Simulation summary

Compound; Space group; Functional; Result
triclinic Ba2MoN3; P-1; r2SCAN+SOC; "SOC-induced valence-band spin splitting 0.00 meV; VB spin-splitting coefficient α 0.00 eV Å; spin splitting of the conduction band 0.00 meV; k-linear conduction-band spin-splitting coefficient 0.00 eV Å"
struvite-type RbMgPO4·6H2O; -; r2SCAN+SOC; "SOC-induced valence-band spin splitting 2 meV; spin splitting of the conduction band 0.00 meV"
Li5NCl2; R-3m; r2SCAN+SOC; "SOC-induced valence-band spin splitting 0.00 meV; VB spin-splitting coefficient α 0.00 eV Å; spin splitting of the conduction band 0.00 meV; k-linear conduction-band spin-splitting coefficient 0.00 eV Å"
rhombohedral BaCa6O(PO4)4; R-3m; r2SCAN+SOC; "SOC-induced valence-band spin splitting 0.00 meV; VB spin-splitting coefficient α 0.00 eV Å; spin splitting of the conduction band 0.00 meV; k-linear conduction-band spin-splitting coefficient 0.00 eV Å"
trigonal MgSnF6; P312; r2SCAN+SOC; "SOC-induced valence-band spin splitting 0.00 meV; spin splitting of the conduction band 0.00 meV"
orthorhombic Ba3BP3O12; Ibca; r2SCAN+SOC; "SOC-induced valence-band spin splitting 0.00 meV; VB spin-splitting coefficient α 0.00 eV Å; spin splitting of the conduction band 0.00 meV; k-linear conduction-band spin-splitting coefficient 0.00 eV Å"
monoclinic Ba2ScTaS6; P21/c; r2SCAN+SOC; "SOC-induced valence-band spin splitting 0.00 meV; VB spin-splitting coefficient α 0.00 eV Å; spin splitting of the conduction band 0.00 meV; k-linear conduction-band spin-splitting coefficient 0.00 eV Å"
B4C; Cm; r2SCAN+SOC; "SOC-induced valence-band spin splitting 0.00 meV; spin splitting of the conduction band 0.00 meV"
Ruddlesden–Popper Sr3Ti2O7; I4/mmm; r2SCAN+SOC; "SOC-induced valence-band spin splitting 0.00 meV; VB spin-splitting coefficient α 0.00 eV Å; spin splitting of the conduction band 0.00 meV; k-linear conduction-band spin-splitting coefficient 0.00 eV Å"
orthorhombic Ca3(BH4)3(BO3); Cmc21; r2SCAN+SOC; "SOC-induced valence-band spin splitting 0.00 meV; spin splitting of the conduction band 0.00 meV"
CaY2Se4; Pnma; r2SCAN+SOC; "SOC-induced valence-band spin splitting 0.00 meV; VB spin-splitting coefficient α 0.00 eV Å; spin splitting of the conduction band 0.00 meV; k-linear conduction-band spin-splitting coefficient 0.00 eV Å"
RbBeScS3; Cmcm; r2SCAN+SOC; "SOC-induced valence-band spin splitting 0.00 meV; VB spin-splitting coefficient α 0.00 eV Å; spin splitting of the conduction band 0.00 meV; k-linear conduction-band spin-splitting coefficient 0.00 eV Å"
tetragonal Tl2HfI5Br; I4mm; r2SCAN+SOC; "SOC-induced valence-band spin splitting 0.00 meV; VB spin-splitting coefficient α 0.06 eV Å; spin splitting of the conduction band 0.00 meV"
monoclinic BaAl2SnS6; C2/c; r2SCAN+SOC; "SOC-induced valence-band spin splitting 0.00 meV; VB spin-splitting coefficient α 0.00 eV Å; spin splitting of the conduction band 0.00 meV; k-linear conduction-band spin-splitting coefficient 0.00 eV Å"
triclinic C14H12O2S2; P-1; r2SCAN+SOC; "SOC-induced valence-band spin splitting 0.00 meV; VB spin-splitting coefficient α 0.00 eV Å; spin splitting of the conduction band 0.00 meV; k-linear conduction-band spin-splitting coefficient 0.00 eV Å"
tetragonal Cs2RbHg2Br7; I4/mmm; r2SCAN+SOC; "SOC-induced valence-band spin splitting 0.00 meV; VB spin-splitting coefficient α 0.00 eV Å; spin splitting of the conduction band 0.00 meV; k-linear conduction-band spin-splitting coefficient 0.00 eV Å"
orthorhombic Ca3Sn2O7; Cmcm; r2SCAN+SOC; "SOC-induced valence-band spin splitting 0.00 meV; VB spin-splitting coefficient α 0.00 eV Å; spin splitting of the conduction band 0.00 meV; k-linear conduction-band spin-splitting coefficient 0.00 eV Å"
trigonal Cu2ScAlO4; P-3m1; r2SCAN+SOC; "SOC-induced valence-band spin splitting 0.00 meV; VB spin-splitting coefficient α 0.00 eV Å; spin splitting of the conduction band 0.00 meV; k-linear conduction-band spin-splitting coefficient 0.00 eV Å"
orthorhombic Rb2Hg3Te4; Pbcn; r2SCAN+SOC; "SOC-induced valence-band spin splitting 0.00 meV; VB spin-splitting coefficient α 0.00 eV Å; spin splitting of the conduction band 0.00 meV; k-linear conduction-band spin-splitting coefficient 0.00 eV Å"
trigonal CsRhCdH6; P312; r2SCAN+SOC; "SOC-induced valence-band spin splitting 100 meV; spin splitting of the conduction band 23 meV"
orthorhombic Cs2CdI3Br; Immm; r2SCAN+SOC; "SOC-induced valence-band spin splitting 0.00 meV; VB spin-splitting coefficient α 0.00 eV Å; spin splitting of the conduction band 0.00 meV; k-linear conduction-band spin-splitting coefficient 0.00 eV Å"
monoclinic Li2Mg5H12; C2/m; r2SCAN+SOC; "SOC-induced valence-band spin splitting 0.00 meV; VB spin-splitting coefficient α 0.00 eV Å; spin splitting of the conduction band 0.00 meV; k-linear conduction-band spin-splitting coefficient 0.00 eV Å"
skutterudite IrP3; Im-3; r2SCAN+SOC; "SOC-induced valence-band spin splitting 0.00 meV; VB spin-splitting coefficient α 0.00 eV Å; spin splitting of the conduction band 0.00 meV; k-linear conduction-band spin-splitting coefficient 0.00 eV Å"
monoclinic PtGeSeS2; C2/m; r2SCAN+SOC; "SOC-induced valence-band spin splitting 0.00 meV; VB spin-splitting coefficient α 0.00 eV Å; spin splitting of the conduction band 0.00 meV; k-linear conduction-band spin-splitting coefficient 0.00 eV Å"
KLiSeO3·2H2O; P1; r2SCAN+SOC; "SOC-induced valence-band spin splitting 1 meV; spin splitting of the conduction band 10 meV; k-linear conduction-band spin-splitting coefficient 0.11 eV Å"
BaZrV2O8; P-3m1; r2SCAN+SOC; "SOC-induced valence-band spin splitting 0.00 meV; VB spin-splitting coefficient α 0.00 eV Å; spin splitting of the conduction band 0.00 meV; k-linear conduction-band spin-splitting coefficient 0.00 eV Å"
rhombohedral Ag3Sc3TiS8; R-3m; r2SCAN+SOC; "SOC-induced valence-band spin splitting 0.00 meV; VB spin-splitting coefficient α 0.00 eV Å; spin splitting of the conduction band 0.00 meV; k-linear conduction-band spin-splitting coefficient 0.00 eV Å"
CdSb2H4F16; P-1; r2SCAN+SOC; "SOC-induced valence-band spin splitting 0.00 meV; VB spin-splitting coefficient α 0.00 eV Å; spin splitting of the conduction band 0.00 meV; k-linear conduction-band spin-splitting coefficient 0.00 eV Å"
Na2MgSn2Se6; C2/m; r2SCAN+SOC; "SOC-induced valence-band spin splitting 0.00 meV; VB spin-splitting coefficient α 0.00 eV Å; spin splitting of the conduction band 0.00 meV; k-linear conduction-band spin-splitting coefficient 0.00 eV Å"
rhombohedral NaSn2(AsO4)3; R-3c; r2SCAN+SOC; "SOC-induced valence-band spin splitting 0.00 meV; VB spin-splitting coefficient α 0.00 eV Å; spin splitting of the conduction band 0.00 meV; k-linear conduction-band spin-splitting coefficient 0.00 eV Å"
C8H9BrN2O4; P-1; r2SCAN+SOC; "SOC-induced valence-band spin splitting 0.00 meV; VB spin-splitting coefficient α 0.00 eV Å; spin splitting of the conduction band 0.00 meV; k-linear conduction-band spin-splitting coefficient 0.00 eV Å"
Cs3LaBr6; C2/c; r2SCAN+SOC; "SOC-induced valence-band spin splitting 0.00 meV; VB spin-splitting coefficient α 0.00 eV Å; spin splitting of the conduction band 0.00 meV; k-linear conduction-band spin-splitting coefficient 0.00 eV Å"